First-principles data

formula & symmetry & method & result \\
\hline
Ag2Au5Sb & Cmmm & r2SCAN & ε$_{2}$ at 3 eV excluding the intraband (Drude) term 9.0; ε$_{2}$ at 5 eV excluding the intraband (Drude) term 5.1 \\
Ba3MgGa & Cmcm & r2SCAN+rVV10 & ε$_{2}$ at 0.5 eV excluding the intraband (Drude) term 48; ε$_{2}$ at 0.75 eV excluding the intraband (Drude) term 39; ε$_{2}$ at 1 eV excluding the intraband (Drude) term 33; ε$_{2}$ at 1.25 eV excluding the intraband (Drude) term 21; ε$_{2}$ at 1.5 eV excluding the intraband (Drude) term 17; ε$_{2}$ at 2 eV excluding the intraband (Drude) term 12 \\
N8 Sc3 Ta1 Zr3 & R$\bar{3}$m & r2SCAN & ε$_{2}$ at 3 eV excluding the intraband (Drude) term 7.1; ε$_{2}$ at 5 eV excluding the intraband (Drude) term 4.5 \\
La8 N3 O5 & R$\bar{3}$m & r2SCAN & ε$_{2}$ at 3 eV excluding the intraband (Drude) term 1.4; ε$_{2}$ at 5 eV excluding the intraband (Drude) term 2.2 \\
CuMgIn2Te4 & I-42m & r2SCAN+rVV10 & ε$_{2}$ at 3 eV excluding the intraband (Drude) term 5.6; ε$_{2}$ at 5 eV excluding the intraband (Drude) term 8.5 \\
Au1 Mg3 Pd12 & P4/mmm & r2SCAN & ε$_{2}$ at 0.5 eV excluding the intraband (Drude) term 107; ε$_{2}$ at 0.75 eV excluding the intraband (Drude) term 55; ε$_{2}$ at 1 eV excluding the intraband (Drude) term 32; ε$_{2}$ at 1.25 eV excluding the intraband (Drude) term 25; ε$_{2}$ at 1.5 eV excluding the intraband (Drude) term 20; ε$_{2}$ at 2 eV excluding the intraband (Drude) term 15 \\
Ga1 La3 Ni1 & C2/m & r2SCAN & ε$_{2}$ at 3 eV excluding the intraband (Drude) term 14; ε$_{2}$ at 5 eV excluding the intraband (Drude) term 6.4 \\
SrCd & Pm-3m & r2SCAN & ε$_{2}$ at 3 eV excluding the intraband (Drude) term 3.8; ε$_{2}$ at 5 eV excluding the intraband (Drude) term 3.0 \\